Simulation summary

bare RuO2(110), ordered monolayer of the thiol C18H38S (R-SH → RS* + H*, R = octadecyl, H* on a surface anion), 2.55 molecules per nm², 1 per cell | rev-vdW-DF2 (remark: r2SCAN+rVV10's magnetism here may be an artefact; without spin, though the layer may be magnetic) | number of gauche defects in the tails 0 per cell | average number of molecule–surface bonds 1 per molecule | S(molecule)–Ru(surface) bond length 2.33 Å
unmodified ruthenium (10-10), ordered monolayer of the amine C4H11N (R-NH2 → RNH2*, R = butyl), molecules packed at 3.49 per nm², 2 to a cell | rev-vdW-DF2 | number of gauche defects in the tails 0 per cell | average number of molecule–surface bonds 1 per molecule | average length of the bonds between the molecule's nitrogen and surface ruthenium 2.21 Å
unmodified molybdenum (110), ordered monolayer of the alcohol C8H18O (R-OH → RO* + ½ H2, R = octyl), molecules packed at 3.58 per nm², 1 to a cell | rev-vdW-DF2 | number of gauche defects in the tails 0 per cell | average number of molecule–surface bonds 3 per molecule | average length of the bonds between the molecule's oxygen and surface molybdenum 2.20 Å
unmodified silver (111), ordered monolayer of the sulfonic acid C18H38O3S (R-SO3H → RSO3* + ½ H2, R = octadecyl), molecules packed at 3.47 per nm², 1 to a cell | rev-vdW-DF2 | number of gauche defects in the tails 0 per cell | average number of molecule–surface bonds 3 per molecule | average length of the bonds between the molecule's oxygen and surface silver 2.37 Å
unmodified copper (100), ordered monolayer of the alcohol C8H18O (R-OH → RO* + ½ H2, R = octyl), molecules packed at 5.26 per nm², 2 to a cell | rev-vdW-DF2 | number of gauche defects in the tails 0 per cell | average number of molecule–surface bonds 3 per molecule | average length of the bonds between the molecule's oxygen and surface copper 2.10 Å
bare rutile TiO2(110), ordered monolayer of the sulfonic acid C8H18O3S (R-SO3H → RSO3* + H*, R = octyl, H* on a surface anion), 3.49 molecules per nm², 2 per cell | rev-vdW-DF2 (remark: sensitive to the slab's thickness) | number of gauche defects in the tails 0 per cell | average number of molecule–surface bonds 1.5 per molecule | average length of the bonds between the molecule's oxygen and surface titanium 2.05 Å
unmodified platinum (111), ordered monolayer of the phosphonic acid C10H6F17O3P (R-PO(OH)2 → RPO3* + H2, R = 1H,1H,2H,2H-perfluorodecyl), molecules packed at 3.75 per nm², 1 to a cell | rev-vdW-DF2 | number of gauche defects in the tails 0 per cell | average number of molecule–surface bonds 3 per molecule | average length of the bonds between the molecule's oxygen and surface platinum 2.08 Å
uncoated rutile-phase SnO2(110), ordered monolayer of the alcohol C10H5F17O (R-OH → RO* + H*, R = 1H,1H,2H,2H-perfluorodecyl, H* on a surface anion), molecules packed at 3.11 per nm², 2 to a cell | rev-vdW-DF2 (remark: sensitive to the slab's thickness) | number of gauche defects in the tails 0 per cell | average number of molecule–surface bonds 1 per molecule | average length of the bonds between the molecule's oxygen and surface tin 2.05 Å